First-principles data

1. La2CdZnP2O2 (P-4m2, tetragonal): BEEF-vdW lowest zone-centre optic mode frequency (negative when imaginary) 59.65 cm^-1
2. HgPb4Se4Te (I4mm, tetragonal): PET-OMat-S (machine-learned potential) lowest zone-centre optic mode frequency (negative when imaginary) -48.43 cm^-1
3. YPd2Mg3 (P6/mmm, hexagonal): MACE-MPA-0 (machine-learned potential) lowest zone-centre optic mode frequency (negative when imaginary) 57.53 cm^-1
4. C9H6FNO3Te (P-1, triclinic): r2SCAN+D3(BJ)-ATM lowest zone-centre optic mode frequency (negative when imaginary) 37.56 cm^-1, average high-frequency dielectric constant 3.051, long-wavelength index of refraction (isotropic average) 1.747
5. Hg5ZnSTe5 (P3m1): PET-OMat-S+D3(BJ) (machine-learned potential) lowest zone-centre optic mode frequency (negative when imaginary) 12.89 cm^-1
6. Rb2Ag2HfO4 (C222): MACE-MPA-0 (machine-learned potential) lowest zone-centre optic mode frequency (negative when imaginary) -40.38 cm^-1
7. K2AgAsSeS3 (Cm): MACE-MPA-0 (machine-learned potential) lowest zone-centre optic mode frequency (negative when imaginary) 43.12 cm^-1
8. B2NP (Pmma, orthorhombic): rev-vdW-DF2 lowest zone-centre optic mode frequency (negative when imaginary) 55.47 cm^-1
9. CaH4O2Br2 (C2/m, monoclinic): SG4 lowest zone-centre optic mode frequency (negative when imaginary) 34.31 cm^-1
10. LiPrS2 (R-3m): MACE-MPA-0 (machine-learned potential) lowest zone-centre optic mode frequency (negative when imaginary) 80.47 cm^-1
11. Cu6NAsBi2 (Fm-3m, cubic): MACE-MPA-0 (machine-learned potential) lowest zone-centre optic mode frequency (negative when imaginary) -26.24 cm^-1
12. La5Ag2Sn (I4/mcm): PET-OMat-S (machine-learned potential) lowest zone-centre optic mode frequency (negative when imaginary) 28.04 cm^-1